Formula; Space group; Theory; Remark; Electronic density of states near the Fermi level (within about 0.2 eV) [states/eV per atom]
Pt3SSe2Te3; No. 156; rev-vdW-DF2; doubtful; 0.319
PtLaSi; No. 109; GGA-PBEsol; -; 0.662
Al2Ga3AsSb4; No. 160; r²SCAN; -; 0.027
Ni3IrY2; No. 166; TM; -; 0.913